1. Cu3In2O6Sc (C2/m), neutral In vacancy defect, 36-atom cell: PBEsol M_tot per cell 3 μB, max. atomic spin moment ms 0.225 μB
2. F6GeKNa (F-43m), O atom occupying a F lattice site, 4.17% O: PBE M_tot per cell 1.001 μB, max. atomic spin moment ms 0.729 μB
3. AlGaAs2 (Cm), Hg substituting for Ga (site 3 of 3), 1 in 9: revPBE+D3(BJ) (remark: doubtful) M_tot per cell 0.234 μB, max. atomic spin moment ms 0.030 μB
4. NaCl-type strontium monoxide, N atom occupying an O lattice site, 1 in 16: WC M_tot per cell 1 μB, max. atomic spin moment ms 0.698 μB
5. Sc3InN4 (Cmmm), neutral Sc vacancy (site 2 of 2), 32-atom cell: LDA (remark: doubtful: the moment doesn't fit the electron count, so bands are partly filled on this k-mesh) M_tot per cell 1.565 μB, max. atomic spin moment ms 0.196 μB
6. Ga2ScN3 (P63mc), C substituting for N (next to 3 Ga and 1 Sc), 1 in 24: vdW-DF-cx M_tot per cell 1 μB, max. atomic spin moment ms 0.334 μB
7. tetragonal scheelite bismuth vanadium tetraoxide, neutral vanadium vacancy defect, 24-atom cell: PBEsol M_tot per cell 0.998 μB, max. atomic spin moment ms 0.147 μB
8. Ba4GeBr4 (P-43m), S substituting for Br (site 2 of 2), 12.5% S: PBEsol M_tot per cell 1 μB, max. atomic spin moment ms 0.218 μB
9. aluminium nitride (F-43m), neutral N vacancy defect, 32-atom cell: r2SCAN M_tot per cell 0.951 μB, max. atomic spin moment ms 0.027 μB
10. AlGa6InN8 (P-42m), neutral Ga vacancy defect (site 1 of 3), 32-atom cell: PBEsol M_tot per cell 3 μB, max. atomic spin moment ms 0.243 μB
11. WSiO4 (I-4m2), Al substituting for W, 1 in 4: LDA M_tot per cell 1 μB, max. atomic spin moment ms 0.699 μB
12. chalcopyrite As2BeSn (I-42d), neutral As vacancy defect, 32-atom cell: PBEsol (remark: doubtful: the moment doesn't fit the electron count, so bands are partly filled on this k-mesh) M_tot per cell 0.607 μB, max. atomic spin moment ms 0.052 μB
13. GeO8Zr3 (Cmmm), neutral Zr vacancy defect (site 1 of 2), 24-atom cell: r2SCAN M_tot per cell 4 μB, max. atomic spin moment ms 0.928 μB
14. Cr2AgTe4 (I41/amd), Bi substituting for Ag, 1 in 4: PBEsol M_tot per cell 22.54 μB, max. atomic spin moment ms 2.954 μB
15. barium zirconium oxide (Cmmm), In atom occupying a Zr lattice site, under +0.8% of biaxial strain in the (110) plane, 16.7% In: PBE (remark: doubtful) M_tot per cell 0.467 μB, max. atomic spin moment ms 0.033 μB
16. Bi2S3Sb2Te3, Cl atom occupying a S lattice site (next to 3 Sb) in a sheet, 1 in 6: PBE+D4 (remark: doubtful) M_tot per cell 0.329 μB, max. atomic spin moment ms 0.067 μB
17. ordered Ge1.5Si1.5N4 (R3), C atom occupying a N lattice site (next to 3 Ge), 1 in 16: PBEsol+D3(BJ) M_tot per cell 1 μB, max. atomic spin moment ms 0.663 μB
18. defect chalcopyrite cadmium gallium sulfide, neutral Ga vacancy defect (site 2 of 2), 35-atom cell: PBE+D3 M_tot per cell 3 μB, max. atomic spin moment ms 0.593 μB
19. rhombohedral BiFeO3 (R3c), Ge substituting for Bi, 1 in 6: PBE (remark: doubtful) M_tot per cell 0.443 μB, max. atomic spin moment ms 3.711 μB
20. ilmenite-type MnNiO3, Co atom occupying a Ni lattice site, 1 in 8: PBEsol M_tot per cell 7 μB, max. atomic spin moment ms 2.463 μB
21. manganese(II) pyrovanadate (C2/m), Ru atom occupying a vanadium lattice site, 1 in 6: r2SCAN M_tot per cell 29 μB, max. atomic spin moment ms 3.821 μB
22. boron nitride (Fmm2), neutral N vacancy defect, 24-atom cell: r2SCAN M_tot per cell 0.989 μB, max. atomic spin moment ms 0.106 μB
23. GaGeO7ScSi (P1), B atom occupying a Ge lattice site, 1 in 4: r2SCAN M_tot per cell 1 μB, max. atomic spin moment ms 0.457 μB
24. LiBSiO4 (I-4), Ni substituting for B, 1 in 5: r2SCAN M_tot per cell 3 μB, max. atomic spin moment ms 1.899 μB
25. ZrTiO4 (Pmc21), Cl substituting for O (next to 2 Zr), 1 in 16: LDA+U (remark: doubtful) M_tot per cell 1 μB, max. atomic spin moment ms 0.291 μB
26. B-ditantalum pentoxide, N atom occupying an O lattice site (site 1 of 3), 5% N: r2SCAN M_tot per cell 1 μB, max. atomic spin moment ms 0.543 μB
27. Cd3Mg2O6Zn (Cm), Ag atom occupying a Cd lattice site (site 2 of 3), 1 in 6: PBEsol M_tot per cell 1 μB, max. atomic spin moment ms 0.248 μB
28. β-Si3N4 (P63/m), C substituting for N (site 1 of 2), 1 in 16: vdW-DF-cx (remark: doubtful) M_tot per cell 1 μB
29. monoclinic caustic soda (P21/m), neutral H vacancy defect, 24-atom cell: vdW-DF-cx M_tot per cell 1 μB, max. atomic spin moment ms 0.817 μB
30. Ba2HfO6Zr (Fm-3m), vanadium atom occupying a Zr lattice site, 14.3% V: PBE M_tot per cell 0.996 μB, max. atomic spin moment ms 0.933 μB
31. nitratine (nitrate of soda) (R-3c), neutral Na vacancy defect, 40-atom cell: revPBE+D3(BJ) M_tot per cell 0.997 μB, max. atomic spin moment ms 0.036 μB
32. Ca4GeN4 (P21/c), Sb atom occupying a Ge lattice site, 1 in 4: PBEsol (remark: doubtful) M_tot per cell 0.333 μB, max. atomic spin moment ms 0.006 μB